DFT results

According to transition-state theory on HSE06-D3(BJ)//r2SCAN+rVV10, the etch step (*O)2Si(OH)2 + HF(g) → (*O)SiF(OH)2 + *OH (HF breaking the Si-O back bond) on α-quartz SiO2(0001) with 9.7 geminal silanols per nm² (1.44 nm² cell) (remark: r2SCAN+rVV10 missed its lab check on barriers) has a log10 of the rate of crossing the barrier in s⁻¹ (from the gas at 1 Torr, per free site, 25 °C) of -17.5, a log10 of the rate of crossing the barrier in s⁻¹ (from the gas at 1 Torr, per free site, 250 °C) of -9.0, a log10 of the rate of crossing the barrier in s⁻¹ (from the gas at 1 Torr, per free site, 600 °C) of -4.4, a log10 of the rate constant of crossing the barrier in s⁻¹ (from the adsorbed state, 25 °C) of -15.8, a log10 of the rate constant of crossing the barrier in s⁻¹ (from the adsorbed state, 250 °C) of -3.6 and a log10 of the rate constant of crossing the barrier in s⁻¹ (from the adsorbed state, 600 °C) of 2.9.
At the transition-state theory on RPBE//r2SCAN+rVV10 level, the reaction GeH4(g) → GeH3* + H* (dissociative adsorption; GeH3 goes to the Ge rest atom and H to the Ge adatom) at an adatom and the nearest rest atom (bare Ge and bare Ge) on clean (111) surface of germanium in its 2×2 adatom reconstruction (A = 1.66 nm² per surface cell) (remark: r2SCAN+rVV10 missed its lab check on barriers) shows a log10 of the rate of crossing the barrier in s⁻¹ (from the gas at 1 Torr, per free site, 300 °C) of -7.7, a log10 of the rate of crossing the barrier in s⁻¹ (from the gas at 1 Torr, per free site, 400 °C) of -6.2 and a log10 of the rate of crossing the barrier in s⁻¹ (from the gas at 1 Torr, per free site, 500 °C) of -5.0.
At the transition-state theory on HSE06-D3(BJ)//r2SCAN+rVV10 level, the etch step Cl2(g) → Cl (held as an anion, near the surface but with no covalent bond to it) + Cl (on the site's own Si and its neighbour Si), with the surface's Si-Si (the named bond) parted (the first reaction of Cl2 near the Si-Si dimer bond of (*Si)2(*SiCl)SiCl) on Si(100)-(2×1), with one Cl on each dimer atom (1.18 nm² cell) (remark: r2SCAN+rVV10 missed its lab check on barriers; another bond may react more easily) shows a log10 of the rate of crossing the barrier in s⁻¹ (from the gas at 1 Torr, per free site, 25 °C) of -8.3, a log10 of the rate of crossing the barrier in s⁻¹ (from the gas at 1 Torr, per free site, 250 °C) of -3.7, a log10 of the rate of crossing the barrier in s⁻¹ (from the gas at 1 Torr, per free site, 600 °C) of -1.1, a log10 of the rate constant of crossing the barrier in s⁻¹ (from the adsorbed state, 25 °C) of -1.7 and a log10 of the rate constant of crossing the barrier in s⁻¹ (from the adsorbed state, 250 °C) of 4.0.
At the transition-state theory on ωB97M-V//r2SCAN+rVV10 level, the reaction Ge2H6(g) + H* → GeH3* + GeH4(g) (exchange with a surface group; the molecule's Ge atom gives one of its own H atoms to the leaving group, and takes the surface's) at a surface Ge atom next to Si on H-covered Si(001)-2×1 (2.36 nm² cell) (remark: not checked against measurements) shows a log10 of the rate of crossing the barrier in s⁻¹ (from the gas at 1 Torr, per free site, 400 °C) of -7.1, a log10 of the rate of crossing the barrier in s⁻¹ (from the gas at 1 Torr, per free site, 600 °C) of -4.6, a log10 of the rate of crossing the barrier in s⁻¹ (from the gas at 1 Torr, per free site, 800 °C) of -3.1, a log10 of the rate of crossing the barrier in s⁻¹ (from the gas at 1 Torr, per free site, 1000 °C) of -2.0, a log10 of the rate constant of crossing the barrier in s⁻¹ (from the adsorbed state, 400 °C) of 0.5 and a log10 of the rate constant of crossing the barrier in s⁻¹ (from the adsorbed state, 600 °C) of 3.6.
At the transition-state theory on RPBE//r2SCAN+rVV10 level, the ligand transfer F* + HCl → Cl* + HF, which hands Cl to a top Si atom (originally bonded to 3 N and 1 F) on β-Si3N4(0001) with 6.0 F and 6.0 NH per nm² (1.50 nm² cell) (remark: r2SCAN+rVV10 missed its lab check on barriers) shows a log10 of the rate of crossing the barrier in s⁻¹ (from the gas at 1 Torr, per free site, 150 °C) of -24.9, a log10 of the rate of crossing the barrier in s⁻¹ (from the gas at 1 Torr, per free site, 250 °C) of -19.7 and a log10 of the rate of crossing the barrier in s⁻¹ (from the gas at 1 Torr, per free site, 350 °C) of -16.1.
According to transition-state theory on r2SCAN+rVV10, the reaction Ge2H6(g) → GeH3* + GeH3* (dissociative adsorption) at the two atoms of one dimer (bare Si and bare Si) on H-covered silicon (001) surface with 2×1 periodicity, apart from the reaction site, containing one subsurface C atom just under the reaction site (A = 2.36 nm² per surface cell) (remark: this method missed its lab check on barriers; a lower path may exist) has a log10 of the rate of crossing the barrier in s⁻¹ (from the gas at 1 Torr, per free site, 400 °C) of -1.5, a log10 of the rate of crossing the barrier in s⁻¹ (from the gas at 1 Torr, per free site, 600 °C) of -0.8, a log10 of the rate of crossing the barrier in s⁻¹ (from the gas at 1 Torr, per free site, 800 °C) of -0.4, a log10 of the rate of crossing the barrier in s⁻¹ (from the gas at 1 Torr, per free site, 1000 °C) of 0.0, a log10 of the rate constant of crossing the barrier in s⁻¹ (from the adsorbed state, 400 °C) of 5.8 and a log10 of the rate constant of crossing the barrier in s⁻¹ (from the adsorbed state, 600 °C) of 7.2.
According to transition-state theory on rev-vdW-DF2//r2SCAN+rVV10, the reaction SiH3CH3(g) → SiH2CH3* + H* (dissociative adsorption) at the two atoms of one dimer (bare Si and bare Si) on clean Si(001)-2×1, with one As atom in the nearest like top site that isn't bonded to the site (2.36 nm² cell) (remark: r2SCAN+rVV10 missed its lab check on barriers) has a log10 of the rate of crossing the barrier in s⁻¹ (from the gas at 1 Torr, per free site, 400 °C) of 2.4, a log10 of the rate of crossing the barrier in s⁻¹ (from the gas at 1 Torr, per free site, 600 °C) of 2.3, a log10 of the rate of crossing the barrier in s⁻¹ (from the gas at 1 Torr, per free site, 800 °C) of 2.3, a log10 of the rate of crossing the barrier in s⁻¹ (from the gas at 1 Torr, per free site, 1000 °C) of 2.3, a log10 of the rate constant of crossing the barrier in s⁻¹ (from the adsorbed state, 400 °C) of 9.8 and a log10 of the rate constant of crossing the barrier in s⁻¹ (from the adsorbed state, 600 °C) of 10.3.
According to transition-state theory on HSE06-D3(BJ)//r2SCAN+rVV10, the reaction C3H8(g) → CH(CH3)2* + H* (dissociative adsorption; CH(CH3)2 goes to the Ga atom and H to the N atom) at two bonded surface atoms (bare Ga and bare N) on bare GaN(101̄0) (A = 1.32 nm² per surface cell) (remark: r2SCAN+rVV10 missed its lab check on barriers) has a log10 of the rate of crossing the barrier in s⁻¹ (from the gas at 1 Torr, per free site, 700 °C) of -1.0, a log10 of the rate of crossing the barrier in s⁻¹ (from the gas at 1 Torr, per free site, 900 °C) of -0.4, a log10 of the rate of crossing the barrier in s⁻¹ (from the gas at 1 Torr, per free site, 1100 °C) of 0.1, a log10 of the rate constant of crossing the barrier in s⁻¹ (from the adsorbed state, 700 °C) of 7.2, a log10 of the rate constant of crossing the barrier in s⁻¹ (from the adsorbed state, 900 °C) of 8.2 and a log10 of the rate constant of crossing the barrier in s⁻¹ (from the adsorbed state, 1100 °C) of 8.9.